Simulation summary

Calculations on WAlO4 in No. 44 with AM05 (remark: doubtful: it includes the strain energy of another functional's geometry) yield an energy relative to the Cmmm order of 59.73 meV/atom.
Calculations on Sr2Ni4Mg3Zn3 in No. 191 with LDA (VWN) (remark: doubtful: it includes the strain energy of another functional's geometry) yield an energy relative to the Cmmm order of 11.35 meV/atom.
With optB88-vdW, we obtain for Y4IrTe3 in No. 139 (remark: doubtful: it includes the strain energy of another functional's geometry) an energy relative to the Cmmm order of 188.6 meV/atom.
With RPA@PBEsol, we obtain for HfCr2N in No. 38 (remark: doubtful: it includes the strain energy of another functional's geometry) an energy relative to the Cmmm order of 235.3 meV/atom.
With SOGGA, we obtain for Ta3Nb3W4Mo4 in No. 38 (Amm2 atomic arrangement with 67% mixed pairs) (remark: doubtful: it includes the strain energy of another functional's geometry) an energy relative to the Cmmm order of 0.483 meV/atom.
With HSE06 hybrid DFT, we obtain for Na2PbI4 in No. 74 (Imma atomic arrangement with 62% mixed pairs) an energy relative to the Cmmm order of 54.00 meV/atom.
Calculations on Sc4Te3Se in No. 225 with GGA-PBEsol (remark: doubtful: two programs disagree under PBEsol) yield an energy relative to the Cmmm order of 45.87 meV/atom.
Calculations on Sc4CSeS2 in Imma (Imma order with 62% unlike pairs) with BLYP (remark: doubtful: it includes the strain energy of another functional's geometry) yield an energy relative to the Cmmm order of 71.21 meV/atom.